{"formula": "intermetallic TiNb", "sg": "I4/mmm", "case": "neutral titanium-on-niobium antisite (site 2 of 2), 32-atom supercell", "xc": "PBEsol", "density of states within about 0.4 eV of the Fermi level [states/eV per atom]": 1.615}
{"formula": "intermetallic LaAgIn₅", "sg": "P4/mmm", "xc": "MS0", "density of states within about 0.4 eV of the Fermi level [states/eV per atom]": 0.423}